Simulation summary

1. ScCu2InO4 (scandium copper indium oxide) (P-3m1, no. 164), +2% uniaxial strain along [1-100], other dimensions held: MACE-MPA-0+D3(BJ) (machine-learned potential) strain energy Es 3.063 meV atom⁻¹, σ (uniaxial, tension positive) 3.561 GPa
2. Cs4RhCuC4 (P-3m1), +4.5% biaxial strain in the (11-20) plane, other dimensions held: PET-OMat-S (machine-learned potential) strain energy Es 37.27 meV atom⁻¹, mean in-plane normal stress in the tension-positive convention 4.013 GPa
3. InGa4P3As2 (R3m), +2% uniaxial strain along [0001]: GGA-PBE strain energy Es 3.593 meV atom⁻¹, σ (uniaxial, tension positive) 2.523 GPa
4. La2AlNiO6 (P4/mmm), +1% biaxial strain in the (001) plane, other dimensions held: SevenNet-0 (machine-learned potential) strain energy Es 2.803 meV atom⁻¹, mean in-plane normal stress in the tension-positive convention 3.857 GPa
5. hexagonal La2O3, +1% uniaxial strain along [1-100]: GGA-PBE strain energy Es 0.346 meV atom⁻¹, σ (uniaxial, tension positive) 0.674 GPa
6. ordered Ge0.5Si0.5O2 (Cc, no. 9), +2% biaxial strain in the (100) plane: revTPSS strain energy Es 0.352 meV atom⁻¹, mean in-plane normal stress in the tension-positive convention 0.566 GPa
7. ordered Cd0.5Hg0.5S0.5Se0.5 (R3m, no. 160), -1.5% biaxial strain in the (0001) plane: GGA-PBEsol strain energy Es 3.691 meV atom⁻¹, mean in-plane normal stress in the tension-positive convention -1.395 GPa
8. In5Bi3 (I4/mcm), -1.5% uniaxial strain along [110]: SevenNet-0 (machine-learned potential) strain energy Es 0.174 meV atom⁻¹, σ (uniaxial, tension positive) -0.123 GPa
9. stannite Cu2MnSnSe4 (I-42m, no. 121), +1.8% shear strain between [001] and [100]: SevenNet-0 (machine-learned potential) strain energy Es 0.437 meV atom⁻¹, shear stress σs 0.319 GPa
10. defect chalcopyrite CdGa2Se4, +3% biaxial strain in the (001) plane: PET-OMAD-S (machine-learned potential) strain energy Es 5.443 meV atom⁻¹, mean in-plane normal stress in the tension-positive convention 1.121 GPa
11. ordered W0.5Mo0.5S2, two-dimensional (2D) nanosheet, +2% uniaxial strain in its plane, at right angles to a shortest lattice vector, other dimensions held: MACE-MPA-0 (machine-learned potential) strain energy Es 5.329 meV atom⁻¹, uniaxial stress as force per unit width (positive for tension) 2.828 N/m
12. W2MoSi6 (tungsten molybdenum silicide) (C222, no. 21), -1.5% uniaxial strain along [001]: HSE (remark: doubtful: it includes the strain energy of another functional's geometry) strain energy Es 0.575 meV atom⁻¹